| crystal | space group | case | theory | remark | result |
|---|---|---|---|---|---|
| S3 Sn1 Sr1 | Pnma | Al_{Sn} center | r²SCAN with HSE06 band edges | - | number of unpaired electrons in the +1 charge state 0.00; number of unpaired electrons in the 0 charge state 1; number of unpaired electrons in the -1 charge state 0.00 |
| O9 Sr3 W2 | C2/c | v_{W} center | r²SCAN with HSE06 band edges | further charges may be stable | number of unpaired electrons in the -1 charge state 1; number of unpaired electrons in the -2 charge state 0.00; number of unpaired electrons in the -4 charge state 0.00; number of unpaired electrons in the -6 charge state 0.00 |
| Ba3 O6 Y2 | I4/mmm | Mg_{Y} center | r²SCAN with HSE06 band edges | - | number of unpaired electrons in the +1 charge state 0.00; number of unpaired electrons in the 0 charge state 1; number of unpaired electrons in the -1 charge state 0.00 |
| AgScS2 | P-3m1 | interstitial S | r²SCAN with HSE06 band edges | - | number of unpaired electrons in the +2 charge state 2; number of unpaired electrons in the +1 charge state 1; number of unpaired electrons in the 0 charge state 0.00; number of unpaired electrons in the -2 charge state 0.00 |
| Hf3ZrO8 | P1 | O vacancy, site 1a at 0.34 0.64 0.6 | r²SCAN with HSE06 band edges | further charges may be stable | number of unpaired electrons in the +2 charge state 0.00; number of unpaired electrons in the +1 charge state 1; number of unpaired electrons in the 0 charge state 0.00 |
| Hg1 In4 P4 S1 | R3m | v_{Hg} center | r²SCAN+rVV10 with HSE06 band edges | - | number of unpaired electrons in the +2 charge state 0.00; number of unpaired electrons in the -1 charge state 1; number of unpaired electrons in the -2 charge state 0.00 |
| Ag2Zr(SeO3)2F2 | Cmce | Zr vacancy | r²SCAN with HSE06 band edges | further charges may be stable | number of unpaired electrons in the -2 charge state 0.00; number of unpaired electrons in the -3 charge state 1; number of unpaired electrons in the -4 charge state 0.00 |
| Ga1 O6 Sc3 | R-3 | Zr_{Sc} center | r²SCAN with HSE06 band edges | further charges may be stable | number of unpaired electrons in the +1 charge state 0.00; number of unpaired electrons in the 0 charge state 1 |